Simulation summary

hybrid DFT (HSE06) predicts that Ca2YCuS4 (space group Amm2) has a theoretical lowest direct bandgap of 2.17 eV.
DFT (r2SCAN) gives TaInSr2O6 (space group C2/m, monoclinic) a bulk modulus K of 162 GPa.
DFT (r2SCAN) gives Co2ZnSe4 (space group P-3m1, trigonal) a max. atomic moment of 2.16 μ_B, a magnetization of 0.00 T, an unsigned degree of spin polarisation at EF of 0.0 % and an E(lowest non-FM order) − E(FM) of -27 meV per magnetic atom.
DFT (PBE) gives Ti2Ni (space group Fddd) a density of 5.70 g cm⁻³, a formation energy with respect to competing phases of 30 meV per atom, a cohesive energy of the solid of 5.38 eV/atom and a DOS(EF) of 1.42 per eV per atom.
r²SCAN+U predicts that Fe2KO4 (space group C2/m, monoclinic) has an E_form of -1.58 eV/atom.
DFT (r2SCAN) predicts that NiBa3Sb6 (space group C2/m, monoclinic) has a density of 5.85 g cm⁻³, a formation energy with respect to competing phases of 134 meV per atom, a cohesive energy of the solid of 3.32 eV/atom and a DOS(EF) of 0.35 per eV per atom.
DFT (r2SCAN) predicts that β1-InMg3 has a density of 3.51 g cm⁻³, a formation energy with respect to competing phases of -9 meV per atom, a cohesive energy of the solid of 2.00 eV/atom and a DOS(EF) of 0.40 per eV per atom.
r²SCAN+U predicts that U2CeO6 (space group P3m1, trigonal) has a total magnetic moment per atom of 0.00 μB/atom.
r²SCAN0 predicts that hafnon (HfSiO4) has a theoretical energy band gap of 8.48 eV. Measurements on HfSiO4 (amorphous) find a band gap of 6.0 eV.
r²SCAN+U predicts that CoLiSbO4 (space group Imma, orthorhombic) has a max. atomic moment of 2.51 μ_B, a magnetization of 0.00 T and an E(lowest non-FM order) − E(FM) of -10 meV per magnetic atom.
DFT (r2SCAN) predicts that CaAgF4 (space group I4/mcm, tetragonal) has a cell volume per atom of 13.7 Å3/atom.
DFT (r2SCAN) predicts that Al2Ba (space group P6/mmm, hexagonal) has a theoretical energy band gap of 0.00 eV.
r²SCAN+U gives CrMn2F6 (space group C2/m, monoclinic) a cell volume per atom of 12.8 Å3/atom.
r²SCAN+rVV10 predicts that K2Al2As2O7 (space group R-3m) has a total magnetic moment per atom of 0.00 μB/atom.
hybrid DFT (HSE06) predicts that InCsH2 (space group Cmcm, orthorhombic) has a theoretical lowest direct bandgap of 1.45 eV.
r²SCAN+D4 gives P4S14 (space group P-1, triclinic) an E_form of -0.12 eV/atom.